{"compound": "GaAl4P2As3", "space_group": "I-4m2", "system": "uniaxial strain ∥ [110]: -0.75%", "method": "HISS", "computed lowest direct bandgap [eV]": 2.563}
{"compound": "InGaAl2N4", "space_group": "P-42m", "system": "+2% isotropic strain within the (001) plane", "method": "HSE06", "computed lowest direct bandgap [eV]": 3.067}
{"compound": "ordered In0.4Ga0.6Sb", "space_group": "R3m", "method": "r2SCANh", "computed lowest direct bandgap [eV]": 0.261, "lab value": "In0.4Ga0.6Sb (alloy, F-43m): band gap = 0.4 eV (polycrystal, 300 K, electrical and optical)"}
{"compound": "In2Al4P3Sb3", "space_group": "P3m1", "method": "B1WC", "computed lowest direct bandgap [eV]": 0.408}
{"compound": "CdI2-type HfS2", "system": "+1.5% isotropic strain within the (0001) plane", "method": "GW (G0W0@r2SCAN)", "computed lowest direct bandgap [eV]": 3.122}
{"compound": "ordered Cd0.5Zn0.5Te", "space_group": "Pmm2", "system": "+2% isotropic strain within the (001) plane", "method": "evGW@r2SCAN", "computed lowest direct bandgap [eV]": 1.807}
{"compound": "CdY4Se7", "space_group": "Cm", "method": "evGW0@PBEsol", "computed lowest direct bandgap [eV]": 2.149}
{"compound": "Al4AsSb3", "space_group": "I-42m", "system": "on the lattice of Ga4AsSb3", "method": "HSE06", "computed lowest direct bandgap [eV]": 1.671}
{"compound": "Be4Zn2S3Se3", "space_group": "P3m1", "method": "HISS", "computed lowest direct bandgap [eV]": 4.150, "harmonic average of the effective mass of holes over crystal directions [m_e]": 0.460}
{"compound": "In3AlP2As2", "space_group": "Amm2", "method": "HSE06", "computed lowest direct bandgap [eV]": 1.292}
{"compound": "InGa5P5Sb", "space_group": "P3m1", "system": "+2.4% biaxial strain in the (0001) plane", "method": "HSE06", "computed lowest direct bandgap [eV]": 0.354, "energy difference ΔE with respect to the unstrained lattice [meV/atom]": 13.46, "mean in-plane stress σ_∥ (positive = tensile) [GPa]": 3.825}
{"compound": "Ag3SiF7", "space_group": "Cm", "system": "+1.5% isotropic strain within the (100) plane", "method": "DD-r2SCANH+SOC", "computed lowest direct bandgap [eV]": 5.306}
{"compound": "GeSi2", "space_group": "Imma", "method": "HSEsol", "computed lowest direct bandgap [eV]": 1.472}
{"compound": "Rb2HfBr6", "space_group": "I4/m", "method": "TASK", "computed lowest direct bandgap [eV]": 4.389}
{"compound": "KInS", "space_group": "P21/m", "method": "LDA", "computed lowest direct bandgap [eV]": 1.126}
{"compound": "Cs2PbBrI3", "space_group": "Immm", "method": "SCAN", "computed lowest direct bandgap [eV]": 2.081}